RbLiScBr5 [C2/c]; r2SCAN+rVV10; volume per atom: 31 Å^3/atom
Sc4CoIn [Immm, orthorhombic]; DFT-r2SCAN; average Sc Bader charge: 1.23 e; average Co Bader charge: -2.41 e; average In Bader charge: -2.51 e
BaTm2ZnO5 [Pnma, orthorhombic]; DFT-r2SCAN; energy spacing of the two uppermost valence bands: 0.00 eV
La2Mg4RuIr [Amm2, orthorhombic]; DFT-r2SCAN; spectral width of the indefinite-permittivity range: 0.00 eV; mean ε2 over 800–2500 nm (interband only, no Drude term): 32
PbPd2Pa2S6 [P-1, triclinic]; DFT-r2SCAN; Pb 6s orbital occupancy per atom: 1.9; normalized first moment of the occupied Pb 6s projected density of states about the VBM: -7.17 eV; Pb 6p orbital occupancy per atom: 1.5; Pd 4d orbital occupancy per atom: 9.2; normalized first moment of the occupied Pd 4d projected density of states about the VBM: -1.99 eV; Pa 6d orbital occupancy per atom: 2.7
EuAtCl [Pnma, orthorhombic]; r2SCAN+rVV10; principal EFG component Vzz at the Eu site: 3.19 ×10²¹ V/m²; EFG asymmetry parameter η at the Eu site: 0.52; modulus of the europium nuclear quadrupole coupling e²Qq/h: 69.6 MHz; highest zero-field quadrupole resonance frequency of the Eu nuclei: 19.9 MHz; principal EFG component Vzz at the At site: -17.3 ×10²¹ V/m²; EFG asymmetry parameter η at the At site: 0.13
LaCu4Si3 [P4/mmm, tetragonal]; DFT-r2SCAN; C11: 210 GPa; C12: 58.8 GPa; C13: 77.4 GPa; C33: 210 GPa; C44: 53.6 GPa; C66: 52.8 GPa
SrIrPdGaSn [P4/nmm, tetragonal]; DFT-r2SCAN; formation energy per atom: -0.7 eV atom⁻¹
NbSbTe4 [Cmc21]; r2SCAN+rVV10; ωp: 1.28 eV; Fermi velocity vF (rms): 3.07 ×10⁵ m/s; electrical resistivity times electron MFP: 105 ×10⁻¹⁶ Ω m²; min. plasma freq.: 0.78 eV; ħω_p (max): 1.48 eV; resistivity–mean free path product along the best axis: 85.4 ×10⁻¹⁶ Ω m²
FrK2TaTe4 [I-42m, tetragonal]; r2SCAN+rVV10; average atomic basin volume of francium from Bader analysis: 43.5 Å^3; average atomic basin volume of potassium from Bader analysis: 24.4 Å^3; average atomic basin volume of tantalum from Bader analysis: 19.0 Å^3; average atomic basin volume of tellurium from Bader analysis: 55.6 Å^3
RbAuZrTe3 [P21/m, monoclinic]; r2SCAN+rVV10; formation energy per atom: -0.9 eV atom⁻¹
Zr3Ru2Ir [P4/mmm, tetragonal]; DFT-r2SCAN; abs. cross section per particle volume (small sphere in water, 400–700 nm): 12 μm²/μm³; abs. cross section per particle volume (small sphere in water, 700–1350 nm): 5.5 μm²/μm³